{"formula": "hafnium zirconium boride (HfZrB)", "sg": "#11", "case": "P21/m ordering, 64% unlike pairs", "xc": "r2SCAN", "density of states within about 0.4 eV of the Fermi energy [states/eV per atom]": 0.570, "energy difference ΔE with respect to the P2/m ordered configuration [meV per atom]": 1.384}
{"formula": "Sc3C2Ge", "sg": "#194", "case": "-2.25% biaxial strain in (11-20), no Poisson relaxation", "xc": "r2SCAN", "density of states within about 0.4 eV of the Fermi energy [states/eV per atom]": 0.555, "E_strained − E_unstrained [meV per atom]": 11.91, "average in-plane stress (σxx + σyy)/2 (tensile > 0) [GPa]": -5.900}
{"formula": "Ti12CO3N2", "sg": "#35", "case": "under an applied pressure of 7.5 GPa", "xc": "r2SCAN", "density of states within about 0.4 eV of the Fermi energy [states/eV per atom]": 0.493}
{"formula": "Pd2AuSn intermetallic", "sg": "#47", "xc": "TPSS", "density of states within about 0.4 eV of the Fermi energy [states/eV per atom]": 0.502}
{"formula": "Ge2Pb9C5", "sg": "R3m", "xc": "EV93", "density of states within about 0.4 eV of the Fermi energy [states/eV per atom]": 0.422}
{"formula": "titanium vanadium telluride (Ti2VTe4)", "sg": "#2", "case": "under biaxial strain of +0.8% in the (001) plane", "xc": "PBEsol", "density of states within about 0.4 eV of the Fermi energy [states/eV per atom]": 0.756, "largest local magnetic moment (spin contribution) [μ_B]": 1.867, "E_strained − E_unstrained [meV per atom]": 0.909, "average in-plane stress (σxx + σyy)/2 (tensile > 0) [GPa]": 0.757}
{"formula": "VPdPt intermetallic", "sg": "#70", "xc": "mBEEF", "density of states within about 0.4 eV of the Fermi energy [states/eV per atom]": 0.726}
{"formula": "SnGe3Si10", "sg": "#160", "case": "under biaxial strain of +2% in the (0001) plane", "xc": "PBEsol", "density of states within about 0.4 eV of the Fermi energy [states/eV per atom]": 0.088, "E_strained − E_unstrained [meV per atom]": 9.152, "average in-plane stress (σxx + σyy)/2 (tensile > 0) [GPa]": 3.432}